DFT results

harmonic transition-state theory on optB88-vdW//rev-vdW-DF2 gives SiH4* decomposition to SiH3* and H* on the (211) face of iridium carrying 1.6 acetylacetonate groups per square nanometer (1.82 nm² cell, acac: acetylacetonate) (remark: the same calculation in rev-vdW-DF2 missed its lab check on clean surfaces' barriers; the layer rearranges into a lower form than its reference; it may split as it lands; the layer has a lower arrangement that the search missed; counts from the reactant's rearranged layer; the search may have missed a lower arrangement of the layer; the saddle is mainly another motion than the bond's breaking; further bonds break past the saddle) a base-10 logarithm of the forward reaction rate constant in s⁻¹ at 200 °C of 6.5, a base-10 logarithm of the forward reaction rate constant in s⁻¹ at 300 °C of 7.3 and a base-10 logarithm of the forward reaction rate constant in s⁻¹ at 400 °C of 7.9.